Calculated properties

Calculations on LaO6RhTe (space group P312, No. 149) (temperature: 300) with Boltzmann equation in r2SCAN+rVV10 yield a r²SCAN+rVV10 κl,avg at T = 300 K of 8.5 W m-1 K-1, a smallest principal value of the lattice thermal conductivity tensor at 300 K from the Boltzmann transport equation with r²SCAN of 7.01 W m-1 K-1, a κL,max/κL,min at 300 K (r2SCAN, BTE) of 1.32, a mean relative spectral width of the phonon modes at 300 K from Boltzmann transport theory at the r²SCAN level of 0.90 % and a wave-like tunneling fraction of the lattice thermal conductivity at 300 K from the Boltzmann transport equation with r2SCAN of 2.00 %.

Calculations on spinel CrCuS4Ti (space group Imma, No. 74) with Meep, on r2SCAN yield an ER of the wire-grid polarizer (WGP) at 365 nm of 21.8 dB and a TM transmittance of the wire-grid polarizer at 365 nm of 68 %.

With HSE06, we obtain for ZnBeGe2N4 (space group I-4) a calculated smallest direct gap of 3.83 eV and a calculated Eg (with SOC) of 3.82 eV.

Calculations on Nb5Si2As (space group I4/mcm) with r²SCAN yield a formation energy from the elements of -0.71 eV/atom.

Calculations on BaIn2Pt (space group Cmcm, No. 63) with r²SCAN yield a crystallographic density Dx of 8.61 g/cm^3, an energy relative to the most stable decomposition products of -21 meV/atom, a cohesive energy of the solid of 3.91 eV/atom and a N(EF) of 0.41 per eV per atom.

Calculations on GaSb with r2SCAN+rVV10 yield a crystallographic density Dx of 5.59 g/cm^3, an energy relative to the most stable decomposition products of -206 meV/atom and a cohesive energy of the solid of 3.12 eV/atom. As measured, it has a density of 5610 kg/m³ (zincblende, 298 K) and a cohesive energy of 580 kJ/mol (zinc blende).

With r²SCAN, we obtain for HfS2 (space group P-3m1, No. 164) a G of 20 GPa and an elastic modulus (E) of 49 GPa.

With r2SCAN+U, with independent particles, we obtain for FeO7Sr3W (space group I4mm, No. 107) (gap: own, wavelength: 264, period: 106, width: 32, height: 160) a Re(ñ) of the film at 264 nm of 2.43 and a k_film(264 nm) of 0.72.

Calculations on Cl8LiMn3 (space group C2/m, No. 12) with HSE06 yield a calculated smallest direct gap of 0.91 eV.

Calculations on GeLa4P2 (space group I-42d, No. 122) with r2SCAN+rVV10 yield a crystallographic density Dx of 6.06 g/cm^3, an energy relative to the most stable decomposition products of 28 meV/atom, a cohesive energy of the solid of 5.36 eV/atom and a N(EF) of 0.99 per eV per atom.

With r²SCAN, we obtain for Cu6MnTaS8 (space group F-43m) a volume of 20.2 Å³ per atom.

Calculations on BiMg14Zn (space group P-6m2, No. 187) with r²SCAN yield a formation energy from the elements of -0.01 eV/atom.

With r²SCAN, we obtain for LaSiTc (space group P4/nmm, No. 129) a volume of 21.9 Å³ per atom.

With r²SCAN, we obtain for the (112) facet of Au4Ba3Sn4 (space group Immm, No. 71) a work function of 3.49 eV.

With r2SCAN+rVV10, we obtain for chalcostibite CuSbS2 (space group Pnma) a crystallographic density Dx of 5.04 g/cm^3, an energy relative to the most stable decomposition products of 2 meV/atom and a cohesive energy of the solid of 3.60 eV/atom. When it is measured, the density is 4.95 g/cm³ (chalcostibite).

With r²SCAN, we obtain for Sn2Sb2Se5 (space group P-3m1) a G of 18 GPa and an elastic modulus (E) of 44 GPa.

With r2SCAN, for the best-conducting or the mean polarisation, we obtain for HfTiB4 (space group P6/mmm) (remark: above a zero of ε1 at 0.72 eV that is too damped to count) a ħω_p of the lowest plasmon (most conductive polarisation or polarisation average) of 22.78 eV.

With r2SCAN with independent particles and HSE06's gap, where absorption reaches 1 per μm, we obtain for In2SnTe (space group I-42d, No. 122) a threshold energy hν for an absorption coefficient of 1 per micron of 0.64 eV.

Calculations on BiO6PdSb (space group P312, No. 149) with r²SCAN yield a formation energy from the elements of -1.16 eV/atom.

With r²SCAN, we obtain for B2Mo2Ta (space group P4/mbm, No. 127) a magnetic moment of 0.00 μ_B/atom.

With r²SCAN, we obtain for the (111) facet of Ge7Ru3 (space group Im-3m, No. 229) a work function of 4.60 eV.

Calculations on Li3Ni4O8Sb (space group C2/m, No. 12) with Boltzmann equation in r2SCAN+U (remark: without scattering by spins) yield a lattice thermal conductivity anisotropy κ_max/κ_min at 300 K (r2SCAN+U, BTE) of 1.53, a r2SCAN+U BTE phonon thermal conductivity κph in the direction of poorest heat conduction at 300 K of 3.09 W m-1 K-1 and a κl,avg (300 K, phonon BTE, r2SCAN+U) of 3.86 W m-1 K-1.

With r2SCAN+rVV10, we obtain for the (001) facet of Ag2CdSSiTe3 (space group Cm, No. 8) (remark: may be polar) a surface energy per unit area of 0.73 J/m2.

With r2SCAN, with independent particles, we obtain for BiSc2Tm (space group Cmcm, No. 63) a k_film(365 nm) of 2.18 and a Re(ñ) of the film at 365 nm of 2.78.

Calculations on Ag3K2P2Rb (space group R-3m, No. 166) with r2SCAN+rVV10 yield a G of 15 GPa and an elastic modulus (E) of 39 GPa.

With r2SCAN+U, we obtain for BrGdO4W (space group P-1, No. 2) (remark: the magnetic order is undecided) a magnetic moment of 0.00 μ_B/atom.

With r2SCAN+rVV10, we obtain for S6Sc3Y (space group P21/m, No. 11) an aa component of the lattice thermal conductivity tensor at 300 K (BTE with r2SCAN force constants) of 2.28 W m-1 K-1, a κL along b at 300 K (r2SCAN, phonon BTE) of 5.49 W m-1 K-1, a phonon thermal conductivity along the c axis at 300 K from r2SCAN Boltzmann transport calculations of 3.37 W m-1 K-1, a thermal-conductivity-weighted median phonon mean free path at 300 K from r2SCAN BTE calculations of 19.3 nm, a mean κ_lat at 300 K with no phonon–isotope scattering (r2SCAN phonon BTE) of 3.78 W m-1 K-1 and a Γ_4ph/Γ_total of heat-carrying phonons at 300 K (r2SCAN, BTE) of 4.8 %.

Calculations on ordered PtCd0.5Zn0.5 (space group P4/mmm, No. 123) with r²SCAN yield a crystallographic density Dx of 15.15 g/cm^3, an energy relative to the most stable decomposition products of -4 meV/atom, a cohesive energy of the solid of 3.99 eV/atom and a N(EF) of 0.23 per eV per atom.

Calculations on GeInTe3 (space group R-3, No. 148) (temperature: 600, bands: hse06, carriers: electrons, doping: 19) with strained cells' stresses (r2SCAN+rVV10) yield a longitudinal modulus used as AMSET input of 47 GPa.

Calculations on In6O12W (space group R-3, No. 148) (temperature: 300) with Boltzmann equation in the hybrid HSE06 yield a direction-averaged lattice thermal conductivity κ_lat at 300 K from the HSE06 phonon BTE of 3.05 W m-1 K-1, a HSE06-BTE phonon thermal conductivity at 300 K, minimised over all directions of 2.85 W m-1 K-1, a max/min LTC anisotropy at 300 K (DFT-HSE06 + BTE) of 1.21, an average phonon linewidth-to-frequency ratio at 300 K from the Boltzmann transport equation with HSE06 of 4.65 % and a proportion of lattice thermal conductivity due to interband phonon tunnelling at 300 K (Boltzmann transport, HSE06) of 23.69 %.

Calculations on the (012) facet of FeN2Zr4 (space group Cmcm, No. 63) with r²SCAN yield a surface energy per unit area of 1.97 J/m2.

Calculations on NiO6Pr2Zr (space group P21/c, No. 14) with r2SCAN+U (remark: without scattering by spins) yield a κL along a at 300 K (BTE, r2SCAN+U) of 4.55 W m-1 K-1, a lattice contribution to the thermal conductivity along b at 300 K (Peierls–Boltzmann equation, r2SCAN with a Hubbard U correction) of 3.79 W m-1 K-1, a r²SCAN+U Boltzmann transport lattice thermal conductivity κ_lat along [001] at 300 K of 4.32 W m-1 K-1, a largest principal value of the r2SCAN+U BTE lattice thermal conductivity tensor at 300 K of 4.57 W m-1 K-1 and a κl,avg (300 K, isotopically pure, BTE, r²SCAN+U) of 4.23 W m-1 K-1.